First-principles data

| Compound | Space group | System | Theory | Remark | Result | experimental value |
|---|---|---|---|---|---|---|
| Mn3Nb2Ge | R-3m, No. 166 | - | PET-OMat-S (machine-learned potential) | - | elastic constant C44 82.64 GPa; Poisson's ratio (Hill average) 0.271 | - |
| ZrNiCuZn | F-43m | Co substituting for Ni, 1 in 8 | PBEsol+DMFT | - | largest lasting moment of a d shell in the paramagnet 0.704 μB; largest instantaneous moment of a d shell 1.538 μB | - |
| Ir4InY3O14 | R-3m, No. 166 | - | DFT-r2SCAN | - | transverse speed of sound in a polycrystal 3.259 km/s; elastic Debye temperature 477.3 K | - |
| Ca5ZnO6 | C2/m | (010) surface, 5.0 Å film | r²SCAN+D3(BJ) | - | electron affinity 1.49 eV | - |
| TeAsCl | - | O substituting for Cl in a sheet, 1 in 12 | DFT-PBEsol | doubtful | net spin moment of the cell 0.481 μB; largest spin moment on one atom 0.056 μB | - |
| Zr2NiS4 | Cm | neutral Zr-on-Ni antisite, 35-atom cell, from the pure elements | r²SCAN+rVV10 | - | formation energy 0.11 eV | - |
| Nb3HfCN2(100) surface | Imm2, No. 44 | 11.0 Å thick | DFT (LDA) | - | density of states within about 0.2 eV of the Fermi level 0.526 states/eV per atom | - |
| Li6PO5Br | F-43m | neutral O vacancy (6-fold site), 52-atom cell | DFT-r2SCAN | - | mean outward shift of the defect site's first shell of neighbours 0.114 Å; largest shift of a host atom 0.114 Å | - |
| Ge5SSe3Te | R3m, No. 160 | Sn_Ge (next to 3 S), 1 of 20 replaced | BEEF-vdW | doubtful: it includes the strain energy of another functional's geometry | substitution energy -0.47 eV | - |
| MoTa3As4P4 | Cm, No. 8 | neutral V_As (site 2 of 4), 36-atom supercell | HSEsol | - | density of states within about 0.4 eV of the Fermi level 0.142 states/eV per atom | - |
| Zn2LaAs2(11-20) surface | P-3m1, No. 164 | 8.5 Å thick | DFT-r2SCAN | - | density of states within about 0.2 eV of the Fermi level 0.531 states/eV per atom | - |
| Co4W3NbGe4 | Pm, No. 6 | - | DFT (LDA) | doubtful: it includes the strain energy of another functional's geometry | formation energy -0.21 eV per atom | - |
| VTiO4(100) surface | Pmma, No. 51 | 5.7 Å thick | DFT-PBEsol | - | surface energy 0.59 J/m² | - |
| W3Ta3C2N4 | P3m1, No. 156 | - | rev-vdW-DF2 | doubtful: it includes the strain energy of another functional's geometry | formation energy -0.80 eV per atom | - |
| Tl5HgNb2S8 | C2 | close pair | r²SCANh | doubtful: it includes the strain energy of another functional's geometry | interaction energy of the pair (negative for attraction) -0.811 eV | - |
| SnVHf2Se8 | P2/m, No. 10 | - | rVV10 | not the ground state | volume 25.0 Å³ per atom | - |
| NiCo2Mo(100) surface | I-4m2, No. 119 | 3.5 Å thick | SCAN+rVV10 | doubtful | work function 4.67 eV | - |
| lithium niobate-type zinc metagermanate | - | As_Ge, 1 of 8 replaced | DFT-r2SCAN | - | net spin moment of the cell 0.926 μB; largest spin moment on one atom 0.193 μB | - |
| OsRuSrO6 | P312, No. 149 | N_O, 16.7% N doping | DFT-r2SCAN | - | net spin moment of the cell 1 μB | - |
| SnPbSSe(010) surface | Cm, No. 8 | 8.5 Å thick | HISS | - | theoretical smallest direct gap 1.836 eV | - |
| NiAs-type baria(10-10) surface | - | 13.0 Å thick | DFT-HSE06 | - | theoretical band gap 1.77 eV | bulk BaO (Fm-3m): band gap = 4.2 eV (single crystal) |
| Ga4InN2As3(11-20) surface | R3m, No. 160 | 7.4 Å thick | HSEsol | - | theoretical smallest direct gap 1.614 eV | - |
| ZrNbAlC | P-6m2 | - | r²SCAN+rVV10 | - | formation energy -0.70 eV per atom | - |
| Ag4PdCa5(110) surface | P4/mmm, No. 123 | 7.6 Å thick | DFT-r2SCAN | - | surface energy 0.68 J/m² | - |